Computed values

A15 Mo3Ga, +2.25% biaxial strain parallel to (001) by LDA → DOS near E_F (about ±0.2 eV) 0.482 states/eV per atom
rhombohedral YScAl2N4 (R-3m, rhombohedral) by r2SCAN → E_form -1.61 eV/atom
monoclinic In5Ga3Se5S3 (Pm, monoclinic), +3% biaxial strain parallel to (001) by r²SCAN+D3(BJ) → hole effective mass m_h* harmonically averaged over directions 0.209 m0, strain energy 13.96 meV/atom, average in-plane normal stress (+ tensile, − compressive) 2.729 GPa
trigonal Ga3P2As (P3m1, trigonal) by GW (G0W0@PBE) → computed direct band gap 2.178 eV